{"formula": "(111) cuprite cuprous oxide surface", "case": "thickness t = 7.3 Å", "xc": "PBEsol+U", "remark": "doubtful: it includes the strain energy of another functional's geometry", "surface formation energy [J/m^2]": 0.92}
{"formula": "monoclinic TiSnS4", "sg": "P2/m, #10", "case": "2D sheet, 2L", "xc": "vdW-DF", "cleaving energy [J/m^2]": 0.33}
{"formula": "Mo3Ir", "sg": "P42/mmc", "case": "W substituting for Mo (site 2 of 2), under -1.2% of biaxial strain in the (001) plane, 1 in 24", "xc": "RPBE", "electronic density of states near the Fermi level (within about 0.4 eV) [states/eV per atom]": 1.045}
{"formula": "wurtzite MgO", "sg": "P63mc", "case": "(11-20) surface, 8.3 Å film", "measured": "MgO (Fm-3m): electron affinity = 1 eV", "xc": "r2SCAN+D4", "conduction band minimum below the vacuum level [eV]": 2.08}
{"formula": "trigonal ordered Ge0.25Si0.75", "sg": "P3m1, #156", "xc": "DFT (PBEsol)", "unit-cell parameter a [angstrom]": 3.863, "lattice parameter c [angstrom]": 6.380, "calculated density [g/cm^3]": 3.159, "nearest-neighbor distance averaged over all atoms [angstrom]": 2.367, "minimum interatomic distance excluding H atoms [angstrom]": 2.361}
{"formula": "MgTa2O6", "sg": "P42/mnm", "case": "(001) surface, 4.6 Å film", "xc": "DFT (PBE)", "remark": "doubtful: it includes the strain energy of another functional's geometry", "surface formation energy [J/m^2]": 2.49}
{"formula": "Heusler MnNi2Sb", "sg": "Fm-3m", "xc": "RPBE", "electronic density of states near the Fermi level (within about 0.2 eV) [states/eV per atom]": 0.606, "avg. Fermi velocity v_F [10⁵ m/s]": 4.005, "degree of spin polarisation around E_F [%]": -11.72, "largest local magnetic moment (spin contribution) [Bohr magnetons]": 3.899}
{"formula": "ferroelectric lithium niobate", "measured": "band gap = 4.0 eV (trigonal)", "xc": "GLLB-SC", "calculated band gap E_g [eV]": 6.00}